Relaxed structures from a DFT study of interstitial He at the perfect screw dislocation in Ge (Fd-3m)

They can include metastable forms and reference structures, such as a clean host or a free molecule. Learned potentials proposed many of the starting structures, and made any amorphous part.

The defect in the dipole's cell (Ge576He), relaxed in r2SCAN:
577
Lattice="21.2816 -19.7002 2.0054 20.7081 19.7002 -2.014 0 0 16.0607" pbc="T T T"
Ge 30.172 10.252 -1.002
Ge 27.837 9.481 -0.77
Ge 13.868 6.903 -0.659
Ge 13.872 9.362 -0.724
Ge 25.521 6.195 -0.561
Ge 16.189 10.206 -0.582
Ge 23.175 10.287 -0.565
Ge 25.486 13.592 -0.605
Ge 18.554 6.139 -0.487
Ge 20.868 6.983 -0.477
Ge 20.857 9.443 -0.521
Ge 16.188 12.667 -0.548
Ge 23.166 12.748 -0.513
Ge 18.502 13.508 -0.471
Ge 18.587 3.681 -0.341
Ge 18.478 15.966 -0.335
Ge 20.783 16.822 -0.312
Ge 20.719 19.278 -0.056
Ge 14.19 -0.475 0.049
Ge 16.447 0.379 -0.034
Ge 40.814 0.404 0.003
Ge 5.839 0.471 0.085
Ge 30.065 0.551 0.273
Ge 25.75 -3.664 0.408
Ge 14.115 -2.939 0.373
Ge 5.715 2.92 0.373
Ge 36.072 3.623 0.401
Ge 33.757 2.756 0.528
Ge 28.069 -2.818 0.552
Ge 8.048 3.67 0.629
Ge 11.826 -6.296 0.748
Ge 11.836 -3.876 0.668
Ge 8.047 6.15 0.732
Ge 30.463 -6.974 0.868
Ge 31.349 6.97 0.881
Ge 10.361 9.42 1.01
Ge 31.358 9.431 0.954
Ge 9.472 -6.987 1.085
Ge 10.361 6.952 1.091
Ge 32.778 -6.173 1.228
Ge 28.996 6.276 1.22
Ge 12.697 10.193 1.237
Ge 32.779 -3.695 1.329
Ge 28.988 3.855 1.309
Ge 26.676 10.292 1.287
Ge 26.674 12.76 1.348
Ge 7.064 -2.774 1.44
Ge 12.754 2.798 1.405
Ge 15.052 6.107 1.399
Ge 17.363 9.402 1.442
Ge 24.35 9.472 1.424
Ge 15.014 13.483 1.447
Ge 22.042 6.168 1.539
Ge 17.372 6.943 1.493
Ge 24.357 7.012 1.459
Ge 19.679 10.244 1.486
Ge 19.669 12.702 1.531
Ge 21.982 13.546 1.52
Ge 4.749 -3.64 1.564
Ge 35.11 -2.939 1.588
Ge 26.705 2.921 1.586
Ge 15.072 3.645 1.551
Ge 10.754 -0.567 1.673
Ge 19.762 2.858 1.702
Ge 22.069 3.708 1.679
Ge 21.95 16.004 1.665
Ge 34.988 -0.49 1.876
Ge 26.613 0.453 1.878
Ge 17.539 -0.454 2.036
Ge 24.36 -0.402 1.985
Ge 2.293 0.439 1.988
Ge 12.971 0.37 1.963
Ge 19.839 0.403 1.981
Ge 37.306 0.374 1.984
Ge 6.974 -0.34 2.115
Ge 20.041 -16.841 2.275
Ge 22.346 -15.985 2.297
Ge 22.232 -3.701 2.301
Ge 17.594 -2.911 2.278
Ge 24.537 -2.847 2.343
Ge 22.321 -13.526 2.433
Ge 19.953 -7.003 2.439
Ge 22.267 -6.159 2.448
Ge 15.287 -3.756 2.383
Ge 37.256 2.823 2.357
Ge 4.545 3.74 2.387
Ge 17.656 -12.767 2.477
Ge 24.636 -12.686 2.51
Ge 17.647 -10.305 2.528
Ge 24.634 -10.225 2.544
Ge 19.965 -9.462 2.484
Ge 15.301 -6.213 2.523
Ge 15.335 -13.609 2.57
Ge 26.955 -6.923 2.619
Ge 10.625 -2.893 2.614
Ge 12.985 -9.498 2.737
Ge 26.951 -9.381 2.685
Ge 12.988 -7.047 2.742
Ge 29.313 -3.659 2.688
Ge 32.537 3.633 2.665
Ge 29.295 -6.131 2.812
Ge 9.201 3.007 2.763
Ge 32.542 6.104 2.807
Ge 30.088 0.568 2.894
Ge 9.104 0.597 3.048
Ge 30.175 10.266 3.019
Ge 33.982 -7.054 3.236
Ge 8.299 -6.13 3.164
Ge 30.189 2.984 3.229
Ge 11.55 6.114 3.17
Ge 8.315 -3.655 3.283
Ge 11.553 3.643 3.315
Ge 27.842 7.025 3.287
Ge 13.865 9.398 3.299
Ge 27.843 9.483 3.274
Ge 31.626 -2.903 3.357
Ge 13.873 6.932 3.364
Ge 16.19 10.214 3.434
Ge 23.172 10.278 3.448
Ge 25.483 13.578 3.397
Ge 18.547 6.131 3.525
Ge 25.524 6.198 3.463
Ge 20.863 6.976 3.534
Ge 20.854 9.435 3.49
Ge 16.181 12.673 3.467
Ge 23.165 12.738 3.498
Ge 18.496 13.516 3.546
Ge 36.283 -3.759 3.592
Ge 3.545 -2.837 3.633
Ge 16.264 2.818 3.618
Ge 25.547 3.739 3.595
Ge 38.59 -2.913 3.695
Ge 23.24 2.894 3.709
Ge 18.576 3.671 3.669
Ge 18.471 15.976 3.685
Ge 20.776 16.826 3.709
Ge 27.929 -0.37 3.815
Ge 38.537 -0.454 3.936
Ge 3.38 -0.393 3.985
Ge 21.001 -0.422 4.019
Ge 16.308 0.371 3.988
Ge 23.283 0.438 3.986
Ge 33.968 0.37 4.009
Ge 40.838 0.402 3.99
Ge 20.695 19.28 3.989
Ge 13.99 -0.49 4.099
Ge 5.637 0.459 4.067
Ge 23.522 -16.808 4.276
Ge 18.862 -16.029 4.319
Ge 18.763 -3.733 4.302
Ge 21.069 -2.877 4.278
Ge 31.759 -0.584 4.286
Ge 18.789 -6.191 4.44
Ge 25.735 -3.647 4.419
Ge 14.113 -2.939 4.388
Ge 5.713 2.922 4.391
Ge 36.065 3.643 4.431
Ge 18.833 -13.568 4.462
Ge 25.808 -13.503 4.52
Ge 21.149 -12.722 4.452
Ge 21.14 -10.261 4.494
Ge 23.459 -9.419 4.536
Ge 16.475 -7.031 4.518
Ge 23.451 -6.958 4.483
Ge 28.052 -2.79 4.528
Ge 14.163 -12.791 4.627
Ge 16.478 -9.491 4.553
Ge 25.77 -6.113 4.58
Ge 11.78 -3.688 4.644
Ge 33.745 2.799 4.575
Ge 28.129 -12.687 4.695
Ge 14.163 -10.334 4.693
Ge 28.13 -10.23 4.709
Ge 11.781 -6.167 4.749
Ge 7.992 3.859 4.685
Ge 8.002 6.279 4.763
Ge 30.467 -6.986 4.892
Ge 31.357 6.953 4.884
Ge 30.459 -9.447 4.965
Ge 10.365 9.428 5.027
Ge 31.357 9.42 4.962
Ge 9.466 -6.967 5.111
Ge 10.357 6.967 5.1
Ge 32.822 -6.299 5.23
Ge 29.039 6.163 5.245
Ge 32.832 -3.879 5.31
Ge 12.694 10.21 5.283
Ge 26.658 10.316 5.302
Ge 7.074 -2.817 5.42
Ge 29.053 3.694 5.374
Ge 15.051 6.09 5.411
Ge 24.344 9.471 5.441
Ge 26.657 12.772 5.368
Ge 12.764 2.76 5.452
Ge 17.37 6.936 5.509
Ge 24.349 7.011 5.474
Ge 17.363 9.399 5.456
Ge 19.682 10.242 5.498
Ge 19.673 12.703 5.541
Ge 15.016 13.484 5.472
Ge 21.99 13.549 5.531
Ge 4.756 -3.662 5.564
Ge 35.111 -2.94 5.602
He 29.623 0.905 5.619
Ge 26.723 2.911 5.605
Ge 15.081 3.623 5.57
Ge 22.034 6.171 5.552
Ge 9.072 0.55 5.689
Ge 19.754 2.859 5.713
Ge 22.06 3.713 5.689
Ge 21.961 16.01 5.675
Ge 35.187 -0.477 5.924
Ge 26.814 0.453 5.868
Ge 17.535 -0.457 6.001
Ge 6.857 -0.388 5.979
Ge 24.5 -0.392 6.003
Ge 19.817 0.403 5.969
Ge 37.445 0.375 6.006
Ge 12.854 0.325 6.128
Ge 2.288 0.436 6.056
Ge 20.048 -16.845 6.284
Ge 22.353 -15.994 6.307
Ge 22.245 -3.691 6.322
Ge 17.587 -2.911 6.283
Ge 22.327 -13.534 6.447
Ge 15.283 -3.761 6.401
Ge 24.556 -2.838 6.372
Ge 37.279 2.819 6.362
Ge 4.541 3.74 6.4
Ge 17.658 -12.756 6.496
Ge 24.642 -12.691 6.525
Ge 17.65 -10.296 6.546
Ge 19.968 -9.455 6.502
Ge 19.959 -6.995 6.458
Ge 15.301 -6.219 6.53
Ge 22.275 -6.15 6.467
Ge 15.339 -13.596 6.598
Ge 24.633 -10.233 6.558
Ge 26.95 -6.951 6.627
Ge 9.202 2.874 6.63
Ge 12.979 -9.496 6.72
Ge 26.959 -9.417 6.693
Ge 12.979 -7.036 6.705
Ge 29.269 -3.658 6.675
Ge 32.516 3.649 6.722
Ge 29.274 -6.13 6.82
Ge 10.627 -3.021 6.777
Ge 32.526 6.121 6.834
Ge 31.736 -0.617 6.963
Ge 30.172 10.252 7.028
Ge 10.725 -0.612 7.062
Ge 8.278 -6.126 7.19
Ge 31.623 -3.026 7.234
Ge 11.53 6.108 7.177
Ge 33.977 -7.033 7.303
Ge 8.276 -3.657 7.332
Ge 11.513 3.635 7.298
Ge 27.833 7.033 7.256
Ge 13.873 9.361 7.307
Ge 27.837 9.483 7.26
Ge 30.208 2.924 7.429
Ge 13.868 6.903 7.371
Ge 16.189 10.206 7.448
Ge 25.487 13.591 7.425
Ge 18.555 6.138 7.543
Ge 25.523 6.191 7.468
Ge 20.858 9.443 7.508
Ge 23.176 10.286 7.464
Ge 16.188 12.667 7.482
Ge 23.167 12.748 7.517
Ge 36.279 -3.759 7.605
Ge 3.566 -2.841 7.638
Ge 16.282 2.826 7.644
Ge 25.541 3.733 7.606
Ge 20.869 6.983 7.553
Ge 18.502 13.508 7.559
Ge 38.583 -2.91 7.722
Ge 23.231 2.892 7.714
Ge 18.588 3.681 7.688
Ge 18.478 15.966 7.696
Ge 20.783 16.822 7.718
Ge 33.861 0.322 7.883
Ge 38.532 -0.457 8.004
Ge 3.52 -0.392 8.007
Ge 20.977 -0.422 8.01
Ge 27.868 -0.375 8.015
Ge 16.448 0.379 7.997
Ge 23.276 0.436 7.957
Ge 40.814 0.405 8.034
Ge 20.719 19.278 7.975
Ge 14.19 -0.475 8.079
Ge 5.838 0.471 8.115
Ge 23.516 -16.806 8.303
Ge 18.874 -16.022 8.329
Ge 18.756 -3.726 8.314
Ge 21.061 -2.876 8.289
Ge 25.754 -3.659 8.439
Ge 14.115 -2.938 8.403
Ge 30.089 0.568 8.355
Ge 5.715 2.92 8.403
Ge 36.078 3.624 8.433
Ge 18.841 -13.564 8.474
Ge 25.81 -13.502 8.545
Ge 21.155 -12.72 8.462
Ge 21.144 -10.262 8.507
Ge 23.461 -9.419 8.55
Ge 16.466 -7.029 8.535
Ge 23.453 -6.96 8.499
Ge 18.782 -6.186 8.454
Ge 14.151 -12.772 8.646
Ge 16.474 -9.488 8.569
Ge 25.773 -6.122 8.592
Ge 28.072 -2.805 8.584
Ge 33.765 2.757 8.56
Ge 14.148 -10.304 8.707
Ge 11.836 -3.876 8.698
Ge 8.048 3.67 8.659
Ge 28.123 -12.665 8.762
Ge 28.126 -10.212 8.755
Ge 11.826 -6.296 8.778
Ge 8.047 6.149 8.762
Ge 30.463 -6.97 8.9
Ge 31.351 6.975 8.914
Ge 30.463 -9.438 8.981
Ge 10.361 9.419 9.04
Ge 31.359 9.436 8.985
Ge 9.473 -6.987 9.115
Ge 10.361 6.952 9.121
Ge 32.778 -6.17 9.261
Ge 28.995 6.295 9.256
Ge 12.698 10.192 9.267
Ge 26.676 10.292 9.319
Ge 32.777 -3.692 9.366
Ge 12.754 2.798 9.434
Ge 28.982 3.879 9.361
Ge 15.052 6.107 9.429
Ge 26.674 12.76 9.379
Ge 7.064 -2.775 9.47
Ge 17.372 6.943 9.523
Ge 24.358 7.011 9.487
Ge 17.363 9.402 9.472
Ge 24.35 9.471 9.454
Ge 19.68 10.244 9.515
Ge 15.014 13.483 9.478
Ge 21.983 13.546 9.55
Ge 4.749 -3.641 9.594
Ge 35.109 -2.939 9.62
Ge 26.706 2.923 9.622
Ge 15.072 3.645 9.581
Ge 22.042 6.168 9.568
Ge 19.669 12.702 9.561
Ge 10.754 -0.568 9.703
Ge 19.762 2.858 9.732
Ge 22.068 3.709 9.707
Ge 21.95 16.003 9.695
Ge 34.993 -0.49 9.912
Ge 26.636 0.456 9.929
Ge 24.377 -0.397 10.021
Ge 2.292 0.439 10.018
Ge 12.971 0.37 9.993
Ge 19.839 0.403 10.012
Ge 37.308 0.375 10.018
Ge 17.539 -0.454 10.066
Ge 6.974 -0.34 10.146
Ge 20.041 -16.84 10.305
Ge 22.346 -15.984 10.327
Ge 22.236 -3.699 10.333
Ge 17.595 -2.911 10.308
Ge 15.287 -3.755 10.413
Ge 24.541 -2.843 10.375
Ge 37.26 2.823 10.388
Ge 4.545 3.74 10.417
Ge 22.321 -13.526 10.464
Ge 17.657 -12.765 10.507
Ge 24.636 -12.685 10.54
Ge 19.966 -9.461 10.514
Ge 19.955 -7.001 10.469
Ge 22.27 -6.156 10.479
Ge 15.337 -13.607 10.6
Ge 17.648 -10.304 10.559
Ge 24.634 -10.224 10.574
Ge 26.956 -6.921 10.65
Ge 15.301 -6.212 10.554
Ge 10.625 -2.893 10.644
Ge 26.951 -9.38 10.715
Ge 29.311 -3.651 10.719
Ge 32.548 3.641 10.697
Ge 12.986 -9.496 10.767
Ge 12.989 -7.045 10.772
Ge 29.294 -6.125 10.843
Ge 9.201 3.007 10.793
Ge 32.545 6.11 10.838
Ge 30.094 0.597 10.976
Ge 9.103 0.597 11.077
Ge 30.174 10.268 11.051
Ge 8.299 -6.13 11.194
Ge 11.55 6.113 11.2
Ge 33.982 -7.055 11.266
Ge 8.315 -3.655 11.314
Ge 30.198 3.007 11.266
Ge 11.553 3.642 11.345
Ge 27.84 7.029 11.326
Ge 13.865 9.397 11.329
Ge 27.842 9.487 11.308
Ge 31.621 -2.892 11.392
Ge 13.874 6.932 11.394
Ge 25.483 13.578 11.428
Ge 25.521 6.203 11.494
Ge 20.854 9.436 11.52
Ge 16.191 10.214 11.464
Ge 23.172 10.277 11.477
Ge 16.182 12.672 11.497
Ge 23.165 12.738 11.528
Ge 36.283 -3.759 11.623
Ge 16.264 2.818 11.648
Ge 25.539 3.745 11.623
Ge 18.547 6.131 11.555
Ge 20.863 6.977 11.564
Ge 18.497 13.516 11.576
Ge 38.59 -2.913 11.726
Ge 3.545 -2.837 11.663
Ge 23.235 2.894 11.739
Ge 18.576 3.671 11.699
Ge 18.471 15.976 11.716
Ge 20.777 16.826 11.739
Ge 27.962 -0.345 11.886
Ge 38.538 -0.455 11.968
Ge 3.38 -0.393 12.015
Ge 21.004 -0.421 12.05
Ge 16.307 0.371 12.018
Ge 23.287 0.439 12.017
Ge 33.968 0.371 12.044
Ge 40.839 0.402 12.021
Ge 20.696 19.28 12.019
Ge 13.988 -0.49 12.129
Ge 5.637 0.459 12.097
Ge 23.522 -16.808 12.307
Ge 18.865 -16.028 12.35
Ge 18.764 -3.732 12.333
Ge 21.069 -2.876 12.308
Ge 31.753 -0.569 12.337
Ge 14.112 -2.938 12.418
Ge 5.713 2.922 12.421
Ge 18.834 -13.567 12.493
Ge 21.15 -12.721 12.482
Ge 21.141 -10.26 12.524
Ge 16.476 -7.03 12.548
Ge 23.453 -6.955 12.513
Ge 18.79 -6.19 12.47
Ge 25.742 -3.641 12.45
Ge 36.069 3.645 12.461
Ge 25.808 -13.503 12.551
Ge 16.48 -9.49 12.583
Ge 23.461 -9.417 12.566
Ge 25.773 -6.109 12.61
Ge 28.059 -2.779 12.567
Ge 33.751 2.8 12.607
Ge 14.166 -12.788 12.657
Ge 28.129 -12.687 12.725
Ge 14.164 -10.332 12.724
Ge 28.13 -10.23 12.739
Ge 11.779 -3.688 12.674
Ge 7.992 3.859 12.715
Ge 11.781 -6.167 12.78
Ge 8.002 6.279 12.793
Ge 30.467 -6.986 12.921
Ge 31.356 6.951 12.916
Ge 30.459 -9.447 12.995
Ge 31.356 9.418 12.993
Ge 9.466 -6.966 13.142
Ge 10.357 6.967 13.129
Ge 10.365 9.427 13.056
Ge 32.822 -6.298 13.259
Ge 32.831 -3.878 13.337
Ge 29.04 6.154 13.279
Ge 12.694 10.21 13.312
Ge 26.657 10.318 13.335
Ge 29.042 3.676 13.391
Ge 15.051 6.09 13.442
Ge 26.657 12.773 13.4
Ge 7.074 -2.817 13.451
Ge 12.765 2.76 13.482
Ge 17.371 6.936 13.539
Ge 24.346 7.014 13.505
Ge 17.363 9.399 13.487
Ge 24.343 9.473 13.472
Ge 19.682 10.242 13.529
Ge 15.016 13.484 13.502
Ge 4.756 -3.661 13.595
Ge 35.111 -2.94 13.632
Ge 26.709 2.921 13.635
Ge 15.081 3.623 13.6
Ge 22.032 6.173 13.583
Ge 19.674 12.703 13.571
Ge 21.99 13.549 13.562
Ge 9.072 0.55 13.719
Ge 19.752 2.859 13.743
Ge 22.057 3.714 13.719
Ge 21.961 16.01 13.705
Ge 26.827 0.471 13.912
Ge 17.533 -0.457 14.03
Ge 35.186 -0.477 13.957
Ge 6.857 -0.388 14.01
Ge 24.509 -0.389 14.03
Ge 19.815 0.403 13.997
Ge 37.445 0.375 14.038
Ge 2.289 0.436 14.087
Ge 12.853 0.325 14.158
Ge 20.048 -16.845 14.316
Ge 22.354 -15.994 14.338
Ge 17.586 -2.912 14.313
Ge 15.282 -3.761 14.431
Ge 22.246 -3.689 14.352
Ge 24.558 -2.836 14.402
Ge 37.279 2.819 14.393
Ge 4.541 3.74 14.431
Ge 22.328 -13.534 14.477
Ge 17.659 -12.756 14.526
Ge 19.969 -9.454 14.533
Ge 19.96 -6.995 14.489
Ge 22.276 -6.149 14.497
Ge 15.34 -13.595 14.628
Ge 24.642 -12.692 14.555
Ge 17.651 -10.296 14.576
Ge 24.633 -10.233 14.589
Ge 15.3 -6.219 14.56
Ge 26.959 -9.418 14.723
Ge 12.978 -7.037 14.736
Ge 26.95 -6.952 14.657
Ge 29.271 -3.664 14.704
Ge 9.202 2.874 14.66
Ge 32.509 3.638 14.744
Ge 12.979 -9.497 14.75
Ge 10.627 -3.021 14.808
Ge 29.274 -6.134 14.85
Ge 32.524 6.113 14.863
Ge 31.721 -0.617 14.972
Ge 10.725 -0.612 15.093
Ge 8.278 -6.125 15.221
Ge 11.53 6.108 15.208
Ge 33.977 -7.034 15.331
Ge 31.622 -3.027 15.259
Ge 11.513 3.635 15.328
Ge 27.834 7.03 15.286
Ge 8.276 -3.656 15.363
Ge 30.197 2.883 15.417
Ge 36.28 -3.759 15.635
Ge 25.534 3.738 15.639
Ge 3.567 -2.84 15.668
Ge 16.282 2.826 15.675
Ge 23.226 2.893 15.744
Ge 38.584 -2.911 15.752
Ge 33.849 0.322 15.908
Ge 38.533 -0.457 16.034
Ge 3.521 -0.392 16.038
Ge 20.973 -0.422 16.036
Ge 27.849 -0.391 16.038
Ge 23.271 0.436 15.979
Ge 23.516 -16.806 16.333
Ge 18.754 -3.727 16.344
Ge 21.059 -2.876 16.318
Ge 18.874 -16.022 16.36
Ge 18.841 -13.565 16.504
Ge 21.154 -12.721 16.493
Ge 21.144 -10.262 16.538
Ge 23.451 -6.962 16.529
Ge 18.781 -6.187 16.484
Ge 25.81 -13.502 16.575
Ge 16.473 -9.49 16.6
Ge 23.461 -9.421 16.58
Ge 16.465 -7.031 16.565
Ge 25.772 -6.126 16.623
Ge 14.148 -12.776 16.676
Ge 14.146 -10.307 16.737
Ge 28.123 -12.666 16.792
Ge 28.126 -10.212 16.785
Ge 30.464 -9.441 17.011
